Calculated properties

Ga4GeSb2Se [I-42m, #121], holes in the valence band by HSE06 with spin–orbit coupling → maximum PF/τ at 300 K with a Seebeck coefficient of at least 100 μV/K in magnitude 5.0 ×10¹⁰ W/(m K² s), maximum PF/τ at 600 K with a Seebeck coefficient of at least 100 μV/K in magnitude 21 ×10¹⁰ W/(m K² s), maximum PF/τ at 900 K with a Seebeck coefficient of at least 100 μV/K in magnitude 45 ×10¹⁰ W/(m K² s)
TeSO4 [Ima2], electrons by HSE06 with spin–orbit coupling → (S²σ/τ)_max at T = 300 K 15 ×10¹⁰ W/(m K² s), (S²σ/τ)_max at T = 600 K 29 ×10¹⁰ W/(m K² s), (S²σ/τ)_max at T = 900 K 41 ×10¹⁰ W/(m K² s)